When the gas-phase dissociative electron attachment e⁻ + BMe2(NC4H8) → BMe2⁻ + NC4H8 (ligand: pyrrolidino) is calculated with r2SCAN-D4//ωB97X-D3(BJ) (remark: not checked against measurements), the thermochemical threshold energy at 0 K is 5.06 eV. When the gas-phase ion-pair formation e⁻ + Cr(C2H4)(CO)5 → Cr(CO)5⁻ + C2H4⁺ + e⁻ is calculated with B2GP-PLYP-D3(BJ)//ωB97X-D3(BJ) (remark: not checked against measurements; spin-contaminated), the thermochemical threshold energy at 0 K is 9.85 eV. We ran B2GP-PLYP-D3(BJ)//ωB97X-D3(BJ) on the gas-phase dissociative electron attachment e⁻ + Pt(MeCp)Me2(NH2) → Pt(MeCp)Me(NH2) + CH3⁻ (remark: not checked against measurements) and found that its thermochemical threshold energy at 0 K is 1.99 eV. When the gas-phase dissociative ionization e⁻ + Si(CH2SiMe3)Cl3 → Si(CH2SiMe3)Cl2 + Cl⁺ + 2 e⁻ is calculated with CCSD(T)//ωB97X-D3(BJ) (remark: not checked against measurements), the thermochemical threshold energy at 0 K is 17.68 eV. When the gas-phase dissociative electron attachment e⁻ + MnCp(CO)2(PH3) → Mn(CO)2(PH3) + Cp⁻ is calculated with B2GP-PLYP-D3(BJ)//ωB97X-D3(BJ) (remark: not checked against measurements; the double hybrid and the other functionals disagree; spin-contaminated), the thermochemical threshold energy at 0 K is 4.74 eV. We ran CCSD(T)//ωB97X-D3(BJ) on the gas-phase dissociative electron attachment e⁻ + FeCpCl → FeCl⁻ + Cp (remark: not checked against measurements) and found that its thermochemical threshold energy at 0 K is 2.39 eV. When the gas-phase dissociative electron attachment e⁻ + YCp2Br → YCpBr + Cp⁻ is calculated with ωB97M-V//ωB97X-D3(BJ) (remark: not checked against measurements), the thermochemical threshold energy at 0 K is 2.82 eV. We ran r2SCAN-D4//ωB97X-D3(BJ) on the gas-phase dissociative ionization e⁻ + SbMe2(NiPr2) → SbMe2 + NiPr2⁺ (rearranged) + 2 e⁻ (remark: not checked against measurements) and found that its thermochemical threshold energy at 0 K is 6.65 eV. We ran PBE0-D3(BJ)//ωB97X-D3(BJ) on the gas-phase dissociative electron attachment e⁻ + PtHMe(cod) → PtHMe⁻ + cod (cod: 1,5-cyclooctadiene) (remark: not checked against measurements) and found that its thermochemical threshold energy at 0 K is 1.78 eV. When the gas-phase dissociative electron attachment e⁻ + Mg(OH)(OtBu) → Mg(OtBu) + OH⁻ is calculated with CCSD(T)//ωB97X-D3(BJ) (remark: not checked against measurements), the thermochemical threshold energy at 0 K is 2.92 eV. We ran r2SCAN-D4//ωB97X-D3(BJ) on the gas-phase dissociative ionization e⁻ + AsMe2(SiMe3) → AsMe2 + SiMe3⁺ + 2 e⁻ (remark: not checked against measurements) and found that its thermochemical threshold energy at 0 K is 8.94 eV. When the gas-phase ion-pair formation e⁻ + MoCl3(NMe2) → MoCl3⁻ + NMe2⁺ (rearranged) + e⁻ is calculated with ωB97M-V//ωB97X-D3(BJ) (remark: not checked against measurements), the thermochemical threshold energy at 0 K is 6.00 eV. We ran B2GP-PLYP-D3(BJ)//ωB97X-D3(BJ) on the gas-phase ion-pair formation e⁻ + Sb(tBu)Cl2 → Sb(tBu)Cl⁺ + Cl⁻ + e⁻ (remark: not checked against measurements) and found that its thermochemical threshold energy at 0 K is 7.57 eV. When the gas-phase dissociative ionization e⁻ + ZrCp(NMe2) → ZrCp + NMe2⁺ (rearranged) + 2 e⁻ is calculated with PBE0-D3(BJ)//ωB97X-D3(BJ) (remark: not checked against measurements; a ground state's spin is unsure), the thermochemical threshold energy at 0 K is 9.53 eV. We ran r2SCAN-D4//ωB97X-D3(BJ) on the gas-phase dissociative ionization e⁻ + P(SiMe3)Cl2 → P(SiMe3)Cl + Cl⁺ + 2 e⁻ (remark: not checked against measurements) and found that its thermochemical threshold energy at 0 K is 16.37 eV. When the gas-phase dissociative electron attachment e⁻ + MgCpCl → MgCl⁻ + Cp is calculated with CCSD(T)//ωB97X-D3(BJ) (remark: not checked against measurements), the thermochemical threshold energy at 0 K is 2.08 eV. We ran ωB97M-V//ωB97X-D3(BJ) on the gas-phase ion-pair formation e⁻ + Ru(vtms)(CO)4 → Ru(vtms)(CO)3⁻ (rearranged) + CO⁺ + e⁻ (vtms: vinyltrimethylsilane) (remark: not checked against measurements) and found that its thermochemical threshold energy at 0 K is 13.82 eV. When the gas-phase dissociative ionization e⁻ + SeCl(NHtBu) → Se(NHtBu) + Cl⁺ + 2 e⁻ is calculated with B2GP-PLYP-D3(BJ)//ωB97X-D3(BJ) (remark: not checked against measurements), the thermochemical threshold energy at 0 K is 15.36 eV. We ran CCSD(T)//ωB97X-D3(BJ) on the WF5⁻ + SH channel of dissociative attachment to WF5(SH) in the gas phase (remark: not checked against measurements; some of this molecule's thresholds have a large triples correction) and found that its thermochemical threshold energy at 0 K is -0.07 eV. When the gas-phase ion-pair formation e⁻ + AcOtBu → (CH3)3COCO⁺ (as loosely held pieces) + CH3⁻ + e⁻ (parent molecule: tert-butyl acetate) is calculated with CCSD(T)//ωB97X-D3(BJ) (remark: not checked against measurements), the thermochemical threshold energy at 0 K is 9.67 eV. We ran r2SCAN-D4//ωB97X-D3(BJ) on the gas-phase dissociative ionization e⁻ + Co(CO)2(NO)(thf) → Co(CO)2(NO) + THF⁺ + 2 e⁻ (thf: tetrahydrofuran) (remark: not checked against measurements) and found that its thermochemical threshold energy at 0 K is 9.77 eV. When the gas-phase ion-pair formation e⁻ + RuH(hfac)(CO)2 → RuH(hfac)(CO)⁻ + CO⁺ + e⁻ (hfac: hexafluoroacetylacetonato) is calculated with r2SCAN-D4//ωB97X-D3(BJ) (remark: not checked against measurements), the thermochemical threshold energy at 0 K is 13.86 eV. We ran ωB97M-V//ωB97X-D3(BJ) on the hmds⁺ (rearranged) + GaH2 + 2 e⁻ dissociative-ionization channel of e⁻ + GaH2(hmds) in the gas phase (hmds: bis(trimethylsilyl)amido) (remark: not checked against measurements) and found that its thermochemical threshold energy at 0 K is 9.66 eV. We ran r2SCAN-D4//ωB97X-D3(BJ) on the gas-phase dissociative ionization e⁻ + LaH(NEtMe)2 → LaH(NEtMe)⁺ (rearranged) + NEtMe + 2 e⁻ (remark: not checked against measurements) and found that its thermochemical threshold energy at 0 K is 8.27 eV.